O_i near the a-ZrO2/a-Al2O3 interface, 0.9 Å into the amorphous Al2O3 from interface 1, bonded to 2 Al + 1 Zr at charge +2, bonded to 3 Al at charge -2 by r2SCAN (remark: one site in one model; the defect moves or rebonds away from this site; the same calculation in HSE06 missed its lab check) -> transition level above valence band of amorphous ZrO2 (+2/0) 0.46 eV
an O vacancy near the interface of amorphous ZrO2 on amorphous SiO2, 1.4 Å into the amorphous SiO2 from interface 2, at a site bonded to 2 Si + 1 Zr by TASK (remark: one site in one model; not converged with the cell's size; the same calculation in HSE06 missed its lab check) -> transition level above valence band of amorphous ZrO2 (0/-1) 4.58 eV